Simulation summary

LDA predicts that Ta$_2$NbN$_3$ (space group No. 46) has an energy of formation of -1.57 eV/atom.
PBE+D3(BJ) predicts that VPtSe4 (space group P-3m1) has an energy of formation of -0.48 eV/atom.
SevenNet-0 (machine-learned potential) predicts that Co$_2$Pt$_2$PdNi (space group No. 12) has an energy of formation of -0.05 eV/atom.
PBE+D3(BJ) gives InGaSSe (space group No. 187) an energy of formation of -0.55 eV/atom.
LDA predicts that Br$_2$Cl$_3$F$_3$ (space group No. 8) (remark: doubtful: it includes the strain energy of another functional's geometry) has an energy of formation of -0.68 eV/atom.
Experimentally, SiO2 (alpha, P3121) has a formation enthalpy of -910.94 kJ/mol (298 K). r²SCAN predicts that β-tridymite silicon dioxide (remark: doubtful: it includes the strain energy of another functional's geometry) has an energy of formation of -2.91 eV/atom.
r²SCAN gives MoVSeTe$_3$ (space group No. 156) (remark: doubtful: it includes the strain energy of another functional's geometry) an energy of formation of -0.47 eV/atom.
r²SCAN predicts that RuNiPt$_2$ (space group No. 123) (remark: doubtful: it includes the strain energy of another functional's geometry) has an energy of formation of 0.12 eV/atom.